Within DLPNO-CCSD(T)/CBS//B3LYP-D4 plus ωB97M-V/SMD solvation, the aqueous substitution reaction between H3PO4 and Si(OH)3(N(SiH3)2) yielding Si(OH)3(OP(O)(OH)2) and SiH3(NHSiH3) (undissociated solutes at 1 mol L⁻¹ in pure water, no explicit solvent molecules) (remark: checked against only a few measurements) is found to have a ΔG of reaction (25 °C) of -33.6 kJ mol⁻¹.

the aqueous-phase reaction between H2O2 and GeH(OH)(GeH3)2 forming H2O and GeH(OH)(GeH3)(OGeH3) (undissociated solutes at 1 mol L⁻¹ in pure water, no explicit solvent molecules) was studied in LC-ωPBE-D3(BJ)/SMD//B3LYP-D4 (remark: checked against only a few measurements), where its ΔG of reaction (25 °C) equals -366.3 kJ mol⁻¹.

the aqueous-phase reaction between NH3 and SiF(OH)3 forming HF and Si(OH)3(NH2) (undissociated solutes at 1 mol L⁻¹ in pure water, no explicit solvent molecules) was studied in ωB97M-V/C-PCM//B3LYP-D4 (remark: checked against only a few measurements), where its ΔG of reaction (25 °C) equals 81.8 kJ mol⁻¹.

the aqueous-phase reaction between HF and SiH(GeH3)3 forming SiHF(GeH3)2 and GeH4 (undissociated solutes at 1 mol L⁻¹ in pure water, no explicit solvent molecules) was studied in PBE0-D3(BJ)/SMD//B3LYP-D4 (remark: checked against only a few measurements; the continuum hydrates HF too weakly), where its ΔG of reaction (25 °C) equals -62.7 kJ mol⁻¹.

the aqueous-phase reaction between HCl and SiF3(NHSiH3) forming SiF3Cl and SiH3(NH2) (undissociated solutes at 1 mol L⁻¹ in pure water, no explicit solvent molecules) was studied in PBE0-D3(BJ)/SMD//B3LYP-D4 (remark: checked against only a few measurements), where its ΔG of reaction (25 °C) equals -0.5 kJ mol⁻¹.

Within ωB97M-V/C-PCM//B3LYP-D4, the reaction H2O2 + In(OH)2(OGa(OH)2(H2O))(H2O) → In(OH)2(OOH)(H2O) + Ga(OH)3(H2O) in water (undissociated solutes at 1 mol L⁻¹ in pure water, no explicit solvent molecules) (remark: checked against only a few measurements) is found to have a ΔG of reaction (25 °C) of 55.3 kJ mol⁻¹.

Within DLPNO-CCSD(T)/CBS//B3LYP-D4 plus ωB97M-V/SMD solvation, the aqueous-phase reaction between SiF(GeH3)3 and H2O2 forming SiF(GeH3)2(OGeH3) and H2O (undissociated solutes at 1 mol L⁻¹ in pure water, no explicit solvent molecules) (remark: checked against only a few measurements) is found to have a ΔG of reaction (25 °C) of -454.6 kJ mol⁻¹.

the aqueous H2O + Zr(OH)3(OZrF(OH)2) reaction that gives ZrF(OH)3 + Zr(OH)4 (undissociated solutes at 1 mol L⁻¹ in pure water, no explicit solvent molecules) was studied in ωB97M-V/C-PCM//B3LYP-D4 (remark: checked against only a few measurements), where its ΔG of reaction (25 °C) equals 0.3 kJ mol⁻¹.

Within DLPNO-CCSD(T)/CBS//B3LYP-D4 plus ωB97M-V/SMD solvation, the aqueous reaction HF + SiHF3 → SiF4 + H2 (undissociated molecules at 1 mol/L in pure water, no explicit solvent) (remark: checked against only a few measurements; the continuum hydrates HF too weakly) is found to have a ΔG of reaction (25 °C) of -99.8 kJ mol⁻¹.

Within ωB97M-V/SMD//B3LYP-D4, the aqueous reaction HF + Nb(O)(OH)2(ONb(O)(OH)2) → Nb(O)F(OH)2 + Nb(O)(OH)3 (undissociated molecules at 1 mol/L in pure water, no explicit solvent) (remark: checked against only a few measurements; the continuum hydrates HF too weakly) is found to have a ΔG of reaction (25 °C) of -31.3 kJ mol⁻¹ and an electronic energy change of the reaction of -19.3 kJ mol⁻¹.

the aqueous reaction HCl + GeCl(OH)2(OGeH3) → GeH3(OH) + GeCl2(OH)2 (undissociated molecules at 1 mol/L in pure water, no explicit solvent) was studied in ωB97M-V/SMD//B3LYP-D4 (remark: checked against only a few measurements), where its ΔG of reaction (25 °C) equals -25.4 kJ mol⁻¹ and its electronic energy change of the reaction equals -23.3 kJ mol⁻¹.

Within ωB97M-V/SMD//B3LYP-D4, the aqueous-phase reaction between Si(CH3)3(OSiH3) and H2O forming Si(OH)(CH3)3 and SiH3(OH) (undissociated solutes at 1 mol L⁻¹ in pure water, no explicit solvent molecules) (remark: checked against only a few measurements) is found to have a ΔG of reaction (25 °C) of 7.7 kJ mol⁻¹ and an electronic energy change of the reaction of 21.9 kJ mol⁻¹.